Computed values

With ωB97M-V/C-PCM//B3LYP-D4 with no outer waters and a literature proton hydration energy, we obtain for the reaction [Cu(C2H8N2)(H2O)]⁺(aq) ⇌ [Cu(C2H8N2)(OH)](aq) + H⁺(aq) (ligand, in any protonation state: ethylenediamine) (remark: the same calculation in ωB97M-V/SMD missed its lab check) an ionisation constant pKa at 25 °C of 12.0.

With ωB97M-V/SMD//B3LYP-D4 with 12 explicit outer waters, we obtain for the acid dissociation [Au(OH)3(H2O)] ⇌ [Au(OH)4]⁻ + H⁺ in water (remark: this method missed its lab check; the method's mean absolute error on like measurements is 1.6 log units) an ionisation constant pKa at 25 °C of 3.7 and a ΔrG° at 25 °C of 21.3 kJ/mol.

Calculations on the aqueous equilibrium [FeF3(H2O)2]⁻ ⇌ [FeF3(OH)]²⁻ + H2O + H⁺ with ωB97M-V/C-PCM//B3LYP-D4 with no outer waters and a literature proton hydration energy (remark: the same calculation in ωB97M-V/SMD missed its lab check) yield an ionisation constant pKa at 25 °C of 14.9.

Calculations on the aqueous equilibrium HSO4⁻ ⇌ SO4²⁻ + H⁺ (ligand, in any protonation state: sulfate) with DLPNO-CCSD(T)/CBS//B3LYP-D4 plus ωB97M-V/SMD solvation with no outer waters and a literature proton hydration energy (remark: the same calculation in ωB97M-V/SMD missed its lab check; the method's mean absolute error on like measurements is 3.2 log units) yield an ionisation constant pKa at 25 °C of 8.7.

With LC-ωPBE-D3(BJ)/SMD//B3LYP-D4 with no outer waters and a literature proton hydration energy, we obtain for [Ga(H2PO4)(H2O)5]2+ = [Ga(H2PO4)(OH)(H2O)4]+ + H+ (aqueous) (ligand, in any protonation state: phosphate) (remark: the same calculation in ωB97M-V/SMD missed its lab check; the method's mean absolute error on like measurements is 4.1 log units) an ionisation constant pKa at 25 °C of 0.7.

With ωB97M-V/SMD//B3LYP-D4 with 12 explicit outer waters, we obtain for [CeO(H2O)6]2+ = [Ce(OH)3(H2O)4]+ + H+ (aqueous) (remark: this method missed its lab check; the method's mean absolute error on like measurements is 1.6 log units) an ionisation constant pKa at 25 °C of 6.4 and a ΔrG° at 25 °C of 36.6 kJ/mol.

Calculations on the aqueous equilibrium [Zn(OH)(H2O)5]⁺ ⇌ [Zn(OH)2(H2O)3] + H2O + H⁺ with ωB97M-V/SMD//B3LYP-D4 with no outer waters and a literature proton hydration energy (remark: this method missed its lab check; the method's mean absolute error on like measurements is 4.1 log units) yield an ionisation constant pKa at 25 °C of 7.3 and a ΔrG° at 25 °C of 41.8 kJ/mol.

With r2SCAN-D4/SMD//B3LYP-D4 with 12 explicit outer waters, we obtain for the dissociation C5H8O2 ⇌ C5H7O2⁻ + H⁺ in water (ligand, in any protonation state: acetylacetonate) (remark: the method's mean absolute error on like measurements is 2.0 log units) an ionisation constant pKa at 25 °C of 5.0.

With PBE0-D3(BJ)/SMD//B3LYP-D4 with 12 explicit outer waters, we obtain for the aqueous equilibrium [MoO2Cl(OH)(H2O)2] ⇌ [MoO3Cl]⁻ + 2 H2O + H⁺ (remark: the same calculation in ωB97M-V/SMD missed its lab check; the method's mean absolute error on like measurements is 2.2 log units) an ionisation constant pKa at 25 °C of 1.5.

With ωB97M-V/SMD//B3LYP-D4 with 12 explicit outer waters plus a DLPNO-CCSD(T) correction found without them, we obtain for the acid dissociation [Cu(C3H3O4)(H2O)2] ⇌ [Cu(C3H2O4)(H2O)2]⁻ + H⁺ in water (ligand, in any protonation state: malonate) (remark: the same calculation in ωB97M-V/SMD missed its lab check; the method's mean absolute error on like measurements is 1.9 log units) an ionisation constant pKa at 25 °C of 2.4.

With PBE0-D3(BJ)/SMD//B3LYP-D4 with no outer waters and a literature proton hydration energy, we obtain for the dissociation of [Ru(C6H6O7)(H2O)4]⁺ into [Ru(C6H5O7)(H2O)3], H2O and H⁺ in water (ligand, in any protonation state: citrate) (remark: the same calculation in ωB97M-V/SMD missed its lab check; the method's mean absolute error on like measurements is 4.1 log units) an ionisation constant pKa at 25 °C of -2.9.

With PBE0-D3(BJ)/SMD//B3LYP-D4 with 12 explicit outer waters, we obtain for the aqueous equilibrium [VF(H2O)5]²⁺ ⇌ [VF(OH)(H2O)4]⁺ + H⁺ (remark: the same calculation in ωB97M-V/SMD missed its lab check; the method's mean absolute error on like measurements is 2.2 log units) an ionisation constant pKa at 25 °C of 1.1.

With ωB97M-V/SMD//B3LYP-D4 with 12 explicit outer waters plus a DLPNO-CCSD(T) correction found without them, we obtain for the aqueous equilibrium [MoO2(C6H4O2)(OH)(H2O)]⁻ ⇌ [MoO3(C6H4O2)]²⁻ + H2O + H⁺ (ligand, in any protonation state: catecholate) (remark: the same calculation in ωB97M-V/SMD missed its lab check; the method's mean absolute error on like measurements is 1.9 log units) an ionisation constant pKa at 25 °C of 4.9.

With PBE0-D3(BJ)/SMD//B3LYP-D4 with 12 explicit outer waters, we obtain for the reaction [InCl2(H2O)4]⁺(aq) ⇌ [InCl2(OH)(H2O)3](aq) + H⁺(aq) (remark: the same calculation in ωB97M-V/SMD missed its lab check; the method's mean absolute error on like measurements is 2.2 log units) an ionisation constant pKa at 25 °C of 6.4.

With ωB97M-V/SMD//B3LYP-D4 with 12 explicit outer waters, we obtain for the aqueous equilibrium [Co(OH)3(H2O)2]⁻ ⇌ [Co(OH)4]²⁻ + H2O + H⁺ (remark: this method missed its lab check; the method's mean absolute error on like measurements is 1.6 log units) an ionisation constant pKa at 25 °C of 12.5 and a ΔrG° at 25 °C of 71.5 kJ/mol.

Calculations on the reaction [VO(C2HO4)(OH)(H2O)2]⁺(aq) ⇌ [VO(C2O4)(OH)(H2O)2](aq) + H⁺(aq) (ligand, in any protonation state: oxalate) with ωB97M-V/SMD//B3LYP-D4 with 12 explicit outer waters (remark: this method missed its lab check; the method's mean absolute error on like measurements is 1.6 log units; a species often fell apart among outer waters) yield an ionisation constant pKa at 25 °C of -5.1 and a ΔrG° at 25 °C of -29.3 kJ/mol.

With LC-ωPBE-D3(BJ)/SMD//B3LYP-D4 with no outer waters and a literature proton hydration energy, we obtain for the acid dissociation equilibrium [Cr(C3H4N2)(H2O)5]³⁺ ⇌ [Cr(C3H4N2)(OH)(H2O)4]²⁺ + H⁺ in water (ligand, in any protonation state: imidazole) (remark: the same calculation in ωB97M-V/SMD missed its lab check; the method's mean absolute error on like measurements is 4.1 log units) an ionisation constant pKa at 25 °C of -1.6.

Calculations on the aqueous equilibrium [Ti(H2O)7]⁴⁺ ⇌ [Ti(OH)(H2O)5]³⁺ + H2O + H⁺ with r2SCAN-D4/SMD//B3LYP-D4 with no outer waters and a literature proton hydration energy (remark: the same calculation in ωB97M-V/SMD missed its lab check; the method's mean absolute error on like measurements is 4.0 log units) yield an ionisation constant pKa at 25 °C of -23.1.

With DLPNO-CCSD(T)/CBS//B3LYP-D4 plus ωB97M-V/SMD solvation with no outer waters and a literature proton hydration energy, we obtain for the reaction [Sn(OH)3(H2O)3]⁺(aq) ⇌ [Sn(OH)4(H2O)2](aq) + H⁺(aq) (remark: the same calculation in ωB97M-V/SMD missed its lab check; the method's mean absolute error on like measurements is 4.4 log units) an ionisation constant pKa at 25 °C of 0.5.

Calculations on the aqueous equilibrium C4H4O5²⁻ ⇌ C4H3O5³⁻ + H⁺ (ligand, in any protonation state: L-malate) with r2SCAN-D4/SMD//B3LYP-D4 with no outer waters and a literature proton hydration energy (remark: the same calculation in ωB97M-V/SMD missed its lab check; the method's mean absolute error on like measurements is 3.4 log units) yield an ionisation constant pKa at 25 °C of 28.4.

With PBE0-D3(BJ)/SMD//B3LYP-D4 with 12 explicit outer waters, we obtain for [MoCl(H2O)5]2+ = [MoCl(OH)(H2O)4]+ + H+ (aqueous) (remark: the same calculation in ωB97M-V/SMD missed its lab check; the method's mean absolute error on like measurements is 2.2 log units) an ionisation constant pKa at 25 °C of 3.2.

Calculations on the reaction [AuCl2(H2O)2]⁺(aq) ⇌ [AuCl2(OH)(H2O)](aq) + H⁺(aq) with LC-ωPBE-D3(BJ)/SMD//B3LYP-D4 with no outer waters and a literature proton hydration energy (remark: the same calculation in ωB97M-V/SMD missed its lab check; the method's mean absolute error on like measurements is 4.1 log units) yield an ionisation constant pKa at 25 °C of -5.4.

Calculations on the reaction [In(C6H6O7)(H2O)4]⁺(aq) ⇌ [In(C6H5O7)(H2O)4](aq) + H⁺(aq) (ligand, in any protonation state: citrate) with r2SCAN-D4/SMD//B3LYP-D4 with 12 explicit outer waters (remark: the same calculation in ωB97M-V/SMD missed its lab check; the method's mean absolute error on like measurements is 2.6 log units) yield an ionisation constant pKa at 25 °C of -1.2.

With PBE0-D3(BJ)/SMD//B3LYP-D4 with no outer waters and a literature proton hydration energy, we obtain for the ionization equilibrium [Pt(OH)3(H2O)]⁻ ⇌ H⁺ + [Pt(OH)4]²⁻ in water (remark: the same calculation in ωB97M-V/SMD missed its lab check; the method's mean absolute error on like measurements is 4.1 log units) an ionisation constant pKa at 25 °C of 13.4.